Formula & Space group & Theory & Remark & Highest phonon wavenumber at q = 0 (without LO–TO splitting) [cm^-1] \\
\hline
SrGaBS4 & P4/nbm & GGA-PBEsol & without LO-TO splitting & 643 \\
Cd$_{2}$HgZnTe$_{4}$ & Pmm2, No. 25 & r²SCAN & without LO-TO splitting & 170 \\